compound  case  functional  remark  internuclear distance of the oxygen-hydrogen bond [Å]  interatomic distance between bonded O atoms [Å]  r(H···A) as hydrogen-bond acceptor from O–H [Å]  H···O hydrogen-bond length (as donor) [Å]  z − z(top heavy atom of the adsorbate-free surface) [Å]
low-cristobalite SiO2 (101) facet terminated by single silanols at 4.9/nm²  O atom (in C2H7O2Si; bonded to H and O; accepting an H bond from O, donating an H bond to O) of the adsorbed product of the step O-SiMe2(NMe2)* + H2O2 → O-SiMe2(OOH)* + HNMe2 (earlier: SiMe2(NMe2)2 binds at O-H and loses NMe2 as HNMe2), adsorbate coverage of 0.61 per nm²  r2SCAN+rVV10  the product may have lower forms  0.98  1.46  1.82  1.85  1.2